Formula & Symmetry & System & Theory & Remark & Result \\
\hline
TaWAs4 & Cm, #8 & neutral As vacancy (next to 3 As, 2 Ta and 3 W), cell size N_atoms = 36 & PBE & - & density of states within about 0.4 eV of the Fermi level 0.367 states/eV per atom \\
TaMn2Al(110) & Fm-3m, #225 & 8.4 Å thin film & PBEsol & - & mean distance to the nearest neighbour 2.525 Å; distance between the film's outermost nuclei 6.424 Å; shortest distance between two atoms 2.486 Å \\
GeSi5 & C2/m & P substituting for Si (site 2 of 5), 1 in 30 & PBEsol & - & lattice constant a 14.27 Å; lattice constant b 3.854 Å; lattice constant c 9.191 Å; mean distance from the doped site to its 4 nearest neighbours 2.354 Å; change in volume per atom -0.577 % \\
CrWMo2As4I4 & - & ultrathin sheet & revPBE & - & magnetic moment 0.1 μB/atom \\
InLiO & Cmmm & neutral Li vacancy, under -0.8% of biaxial strain in the (110) plane (on the ordered crystal's own axes), 24-atom cell, from the pure elements & LDA & - & formation energy 3.1 eV \\
CoPd(001) & C2/m, #12 & 17.5 Å thin film & r²SCAN & doubtful: it includes the strain energy of another functional's geometry & surface energy 1.7 J/m2 \\
Ag3In2 & R-3m, #166 & - & PBE & - & formation energy 0.0 eV/atom \\
HfTaNbC3 & I4mm, #107 & - & PW91 & doubtful: it includes the strain energy of another functional's geometry & formation energy -0.8 eV/atom \\